Calculated properties

MoSeCl3 in C2/c was studied in r2SCAN+U+rVV10 and HSE06, where its maximum polar LO phonon wavenumber equals 358 cm^-1.
Na2CeCdO4 in P2/m (at 300 K) was studied in r²SCAN, where its median mean free path (MFP) of heat-conducting phonons equals 15 nm, its median phonon group velocity (heat-carrying modes) equals 2.8 km s⁻¹ and its median lifetime of the phonons responsible for heat conduction equals 4.8 ps.
Mobile holes (h⁺) in Ba2BiInO6 in No. 225 was studied in r2SCAN+SOC (remark: The undoped crystal's own electrons and holes change the coefficient by 10 μV/K or more up to 10¹⁹ per cm³ at 300 K, up to 10²⁰ at 600 K and up to 10²¹ at 900 K, and the second set's often at heavier doping and lower temperature too. Those values, of which some even have their sign reversed, hang on the gap, and on giving electrons and holes the same relaxation time. r2SCAN usually makes a gap too narrow. HSE06 gives these bands a gap of 0.89 eV), where its (S²σ/τ)_max at T = 300 K equals 35 ×10¹⁰ W/(m K² s), its (S²σ/τ)_max at T = 600 K equals 65 ×10¹⁰ W/(m K² s) and its (S²σ/τ)_max at T = 900 K equals 68 ×10¹⁰ W/(m K² s).
Al2Si2Y in No. 164 was studied in r²SCAN, where its a-axis plasma energy equals 5.7 eV and its c-axis plasma frequency equals 1.6 eV.
Within HSE06+SOC, rutile O2Pt is found to have a Seebeck coefficient at zero doping and T = 600 K of -388 μV K⁻¹ and a Seebeck coefficient at zero doping and T = 900 K of -290 μV K⁻¹.
BaSb2Zn2 in No. 62 was studied in r2SCAN+SOC (remark: The undoped crystal's own electrons and holes change the coefficient by 10 μV/K or more up to 10¹⁹ per cm³ at 300 K, up to 10²⁰ at 600 K and up to 10²⁰ at 900 K, and the second set's often at heavier doping and lower temperature too. Those values, of which some even have their sign reversed, hang on the overlap, and on giving electrons and holes the same relaxation time. r2SCAN can close a real gap. HSE06 gives these bands a gap of 0.05 eV), where its undoped electrical conductivity over relaxation time along the c axis at 300 K equals 1.1 ×10¹⁸ per Ω m s, its undoped electrical conductivity over relaxation time along the c axis at 600 K equals 2.4 ×10¹⁸ per Ω m s and its undoped electrical conductivity over relaxation time along the c axis at 900 K equals 4.2 ×10¹⁸ per Ω m s.
GaPt5Ti in No. 123 was studied in PBEsol+SOC, where its high-energy cut-off of the phonon spectrum equals 34 meV.
In(TeO3)F in P21/c was studied in r2SCAN+rVV10, where its isochoric specific heat capacity (298 K) equals 0.384 J/g·K.
Within PBEsol+SOC, Nb2SnTa in No. 131 is found to have a phonon energy at which the cumulative resistivity at 77 K reaches 50% of its total of 11 meV.
Within r²SCAN, BaSrSn in Pnma is found to have a frequency of the strongest IR mode of 65 cm^-1, an intensity of the strongest IR band of 142 km/mol, an infrared intensity sum of 647 km/mol and a maximum polar LO phonon wavenumber of 137 cm^-1.
CoLa2O6Pt in No. 14 (temp. 600 K) was studied in r2SCAN+U, where its median mean free path (MFP) of heat-conducting phonons equals 16 nm, its median phonon group velocity (heat-carrying modes) equals 2.5 km s⁻¹ and its median lifetime of the phonons responsible for heat conduction equals 6.4 ps.
Within r²SCAN, Ba4IrO6 in No. 167 is found to have a net spin moment of 0.00 μB/atom.
InCl3 in C2/m was studied in r2SCAN+rVV10, where its average on-site force constant of In equals 167 N/m and its average on-site force constant of Cl equals 83 N/m.
Al16Pt7Zr6 in No. 225 was studied in r²SCAN, where its electron-phonon resistivity at 300 K equals 66.0 μΩ·cm.
M'-DyO4Ta was studied in r²SCAN, where its average on-site force constant of Dy equals 227 N/m, its average on-site force constant of Ta equals 593 N/m and its average on-site force constant of O equals 236 N/m.
Holes in SrIn2 in P63/mmc was studied in HSE06+SOC, where its thermoelectric power (TEP) at 300 K with doping of 1e+18 per cubic centimetre equals -22 μV K⁻¹, its thermoelectric power (TEP) at 300 K with doping of 1e+19 per cubic centimetre equals -22 μV K⁻¹, its thermoelectric power (TEP) at 300 K with doping of 1e+20 per cubic centimetre equals -18 μV K⁻¹ and its thermoelectric power (TEP) at 300 K with doping of 1e+21 per cubic centimetre equals 15 μV K⁻¹.
ThP in Fm-3m was studied in r²SCAN, where its theoretical band gap including spin-orbit coupling equals 0.00 eV. In experiments on it, the band gap is 0 eV (rocksalt, metallic, no gap).
B2CoY in No. 62 was studied in r²SCAN, where its first moment of the normalized phonon density of states equals 385 cm^-1, its Debye temperature ΘD based on the mean phonon frequency ⟨ω⟩ equals 739 K, its width of the widest forbidden frequency range between phonon bands equals 184 cm^-1, its phonon zero-point energy EZP equals 71.6 meV/atom and its isochoric specific heat capacity (298 K) equals 0.436 J/g·K.
Within r2SCAN+U, FFeO in No. 84 is found to have an ω_max of 753 cm^-1, a highest LO phonon frequency at Γ of 735 cm^-1, a first moment of the normalized phonon density of states of 335 cm^-1, a Debye temperature ΘD based on the mean phonon frequency ⟨ω⟩ of 643 K, a width of the widest forbidden frequency range between phonon bands of 20 cm^-1 and a phonon zero-point energy EZP of 62.3 meV/atom.
O6Ta2Zn in No. 60 was studied in r²SCAN, where its Raman shift Δν̃ of the most intense peak equals 714 cm^-1, its area % of the strongest Raman peak equals 10, its differential Raman cross section per unit volume of the strongest line equals 130 ×10⁻⁹ per cm per sr, its combined scattering efficiency of all Raman-active modes equals 1300 ×10⁻⁹ per cm per sr and its Tr(ε∞)/3 equals 5.04.
Ga12PtTb4 in No. 229 was studied in r²SCAN, where its superconducting critical temperature Tc at μ* = 0.10 without 4f magnetic moments equals 0.00 K and its superconducting critical temperature Tc at μ* = 0.16 without 4f magnetic moments equals 0.00 K.
Within r2SCAN+rVV10, InScSe2 in No. 166 is found to have a √⟨u_c²⟩ of Sc at 298 K of 0.107 Å, an rms displacement of Sc perpendicular to c at 298 K of 0.093 Å, a √⟨u_c²⟩ of In at 298 K of 0.270 Å, an rms displacement of In perpendicular to c at 298 K of 0.158 Å, a √⟨u_c²⟩ of Se at 298 K of 0.106 Å and an rms displacement of Se perpendicular to c at 298 K of 0.095 Å.
BaSe3Si in No. 12 was studied in r2SCAN and r2SCAN+rVV10, where its electronic dielectric constant equals 5.53, its ε_ionic equals 8.67, its optical index n equals 2.35, its birefringence equals 0.206, its sub-bandgap reflectance equals 0.162 and its electronic polarizability equals 20.3 Å³ per formula unit.
Within HSE, CuRbS4Sm2 in No. 63 is found to have an electronic dielectric constant of 5.45, an optical index n of 2.33, a birefringence of 0.184, a sub-bandgap reflectance of 0.160 and an electronic polarizability of 28.0 Å³ per formula unit.